Simulation summary

anatase TiO2:Dy (2 Dy replacing Ti, 1 O vacancy, 16-formula-unit cell), lowest arrangement found, stress-free, space group P1, the ideal anatase cell's axes a ≤ b, single domain at 0 K and fixed strain
functional: r²SCAN+rVV10 with PBEsol's Born charges and ε∞
remark: this method missed its lab check; the anatase cell is probably only metastable; functionals disagree on whether it's polar; the cell is polar, so this may be a frozen ferroelectric's response
mean static permittivity: 41.3
static permittivity along a: 53.9
static permittivity along b: 44.1
static permittivity along c: 26.0

B1 MgO with 2 substitutional Be on the Mg sublattice per 16-formula-unit supercell, lowest arrangement found, stress-free, space group Cc, pseudocubic axes a ≤ b ≤ c, single domain at 0 K and fixed strain
functional: PBEsol
remark: the same calculation in r2SCAN+rVV10 missed its lab check; r2SCAN+rVV10 misses the rise in permittivity seen in real (Be,Mg)O films
mean static permittivity: 10.2
static permittivity along a: 10.2
static permittivity along b: 10.3
static permittivity along c: 10.1

P21/c monoclinic phase of ZrO2 with Ce dopants occupying 6.25% of cation sites, clamped to the polar phase's (001) plane at -3% biaxial strain, in its own lowest orientation, one quasi-random Zr30Ce2O64 cell
functional: r²SCAN
remark: not checked against measurements; the monoclinic phase is strongly distorted
mean static permittivity (at fixed strain): 21.3
static permittivity normal to the film (at fixed strain, with its long axis along the film's normal and its twofold axis in the film's plane): 18.6
mean optical permittivity: 4.97
lowest principal static permittivity (at fixed strain): 18.0
middle principal static permittivity (at fixed strain): 20.3
highest principal static permittivity (at fixed strain): 25.6

anatase TiO2 co-doped with 1 La and 1 Ta on Ti sites per 8 formula units, lowest arrangement found, stress-free, space group P1, the ideal anatase cell's axes a ≤ b, single domain at 0 K and fixed strain
functional: PBEsol
remark: the same calculation in r2SCAN+rVV10 missed its lab check; the cell is polar, so this may be a frozen ferroelectric's response
mean static permittivity: 42.0
static permittivity along a: 51.2
static permittivity along b: 47.1
static permittivity along c: 27.7

P42/nmc-phase Hf0.25Zr0.75O2 with 6.25% O-site vacancies left uncompensated, stress-free, one quasi-random Zr24Hf8O60 cell
functional: r²SCAN
remark: the same calculation in r2SCAN+rVV10 missed its lab check
mean static permittivity (at fixed strain): 60.0
lowest principal static permittivity (at fixed strain): 19.3
middle principal static permittivity (at fixed strain): 76.1
highest principal static permittivity (at fixed strain): 84.5

polar orthorhombic (Pca21) HfO2 with Gd on 12.5% of the cation sites and compensating vacancies on 3.12% of the O sites, (111) film at -2% biaxial strain, one quasi-random Hf28Gd4O62 cell
functional: r²SCAN+rVV10
remark: not checked against measurements
mean static permittivity (at fixed strain): 20.8
static permittivity normal to the film (at fixed strain): 22.0
mean optical permittivity: 4.63
static permittivity along the long axis a (at fixed strain): 18.8
static permittivity along b (at fixed strain): 21.5
static permittivity along the polar axis c (at fixed strain): 22.2

monoclinic Hf0.5Zr0.5O2 of space group P21/c doped with Gd (12.5% of cation sites) and Ge (6.25% of cation sites), compensated by vacancies on 3.12% of O sites, stress-free, one quasi-random Hf13Zr13Gd4Ge2O62 cell
functional: PBEsol
remark: the cell is held, and may deform if free
mean static permittivity (at fixed strain): 19.0
lowest principal static permittivity (at fixed strain): 16.1
middle principal static permittivity (at fixed strain): 19.7
highest principal static permittivity (at fixed strain): 21.1

Sn-doped polar orthorhombic Hf0.5Zr0.5O2 (Pca2₁) with Sn on 6.25% of cation sites, (001) film at 0% biaxial strain, one quasi-random Hf15Zr15Sn2O64 cell
functional: r²SCAN+rVV10
remark: not checked against measurements
mean static permittivity (at fixed strain): 22.8
static permittivity normal to the film (at fixed strain): 24.4
mean optical permittivity: 4.88
static permittivity along the long axis a (at fixed strain): 19.6
static permittivity along b (at fixed strain): 24.3
static permittivity along the polar axis c (at fixed strain): 24.4

SrHfO3 perovskite (1 Ca_Hf + 1 O vacancy per 8 f.u.), lowest arrangement found, stress-free, space group P1, pseudocubic axes a ≤ b ≤ c, single domain at 0 K and fixed strain
functional: PBEsol
remark: the same calculation in r2SCAN+rVV10 missed its lab check; the cell is polar, so this may be a frozen ferroelectric's response
mean static permittivity: 32.2
static permittivity along a: 35.6
static permittivity along b: 33.1
static permittivity along c: 28.0

tetragonal (P42/nmc) Hf0.75Zr0.25O2 with uncompensated vacancies on 1.56% of the O sites, stress-free, one quasi-random Hf24Zr8O63 cell
functional: PBEsol
remark: the same calculation in r2SCAN+rVV10 missed its lab check; functionals disagree widely
mean static permittivity (at fixed strain): 74.3
lowest principal static permittivity (at fixed strain): 18.6
middle principal static permittivity (at fixed strain): 101.1
highest principal static permittivity (at fixed strain): 103.3

polar orthorhombic (Pca21) Hf0.5Zr0.5O2 with Y on 12.5% of the cation sites and compensating vacancies on 3.12% of the O sites, (001) film at -2% biaxial strain, one quasi-random Hf14Zr14Y4O62 cell
functional: r²SCAN
remark: not checked against measurements
mean static permittivity (at fixed strain): 23.3
static permittivity normal to the film (at fixed strain): 27.5
mean optical permittivity: 4.72
static permittivity along the long axis a (at fixed strain): 19.8
static permittivity along b (at fixed strain): 22.7
static permittivity along the polar axis c (at fixed strain): 27.5

tetragonal (P42/nmc) phase of ZrO2 doped with Ca on 3.12% of cation sites, with 1.56% of the O sites vacant for charge compensation, clamped to the polar phase's (001) plane at -3% biaxial strain, in its own lowest orientation, one quasi-random Zr31CaO63 cell
functional: PBEsol
remark: the same calculation in r2SCAN+rVV10 missed its lab check
mean static permittivity (at fixed strain): 39.2
static permittivity normal to the film (at fixed strain, with its fourfold axis along the film's normal): 20.5
lowest principal static permittivity (at fixed strain): 20.5
middle principal static permittivity (at fixed strain): 43.8
highest principal static permittivity (at fixed strain): 53.4

P21/c monoclinic phase of Hf0.5Zr0.5O2 with Al dopants on 12.5% of cation sites and W co-dopants on 6.25%, stress-free, one quasi-random Hf13Zr13Al4W2O64 cell
functional: r²SCAN
mean static permittivity (at fixed strain): 20.7
lowest principal static permittivity (at fixed strain): 15.8
middle principal static permittivity (at fixed strain): 20.8
highest principal static permittivity (at fixed strain): 25.5

polar orthorhombic (Pca21) ZrO2 with Ga on 6.25% of the cation sites and compensating vacancies on 1.56% of the O sites, (111) film at +1% biaxial strain, one quasi-random Zr30Ga2O63 cell
functional: LDA
remark: not checked against measurements
mean static permittivity (at fixed strain): 28.4
static permittivity normal to the film (at fixed strain): 30.1
mean optical permittivity: 5.42
static permittivity along the long axis a (at fixed strain): 21.6
static permittivity along b (at fixed strain): 28.3
static permittivity along the polar axis c (at fixed strain): 35.2

polar orthorhombic (Pca21) HfO2 with Lu on 12.5% of the cation sites and compensating vacancies on 3.12% of the O sites, stress-free, one quasi-random Hf28Lu4O62 cell
functional: PBEsol
mean static permittivity (at fixed strain): 23.6
static permittivity along the long axis a (at fixed strain): 20.1
static permittivity along b (at fixed strain): 23.7
static permittivity along the polar axis c (at fixed strain): 27.0

polar Pca2₁ phase of Hf0.5Zr0.5O2 with 3.12 cat.% Gd and F on 1.56% of anion sites, stress-free, one quasi-random Zr16Hf15GdO63F cell
functional: LDA
mean static permittivity (at fixed strain): 22.7
static permittivity along the long axis a (at fixed strain): 20.0
static permittivity along b (at fixed strain): 24.8
static permittivity along the polar axis c (at fixed strain): 23.3